DFT results

Compound, Space group, Method, Result
SrHf4S8, C2/m, r2SCAN+rVV10, Bader partial charge averaged over Sr sites 1.58 e; Bader partial charge averaged over Hf sites 2.11 e; Bader partial charge averaged over S sites -1.25 e
intermetallic Pd15PtIn4, P4/mmm, r2SCAN, Bader partial charge averaged over Pd sites -0.21 e; Bader partial charge averaged over Pt sites -0.24 e; Bader partial charge averaged over In sites 0.86 e
TlGdMnSe3 (thallium gadolinium manganese selenide), Cmcm, r2SCAN+rVV10, Bader partial charge averaged over Tl sites 0.61 e; Bader partial charge averaged over Gd sites 1.83 e; Bader partial charge averaged over Mn sites 1.01 e; Bader partial charge averaged over Se sites -1.15 e
RbFeSe2 (rubidium iron selenide), C2/c, r2SCAN+rVV10, Bader partial charge averaged over Rb sites 0.82 e; Bader partial charge averaged over Fe sites 0.95 e; Bader partial charge averaged over Se sites -0.89 e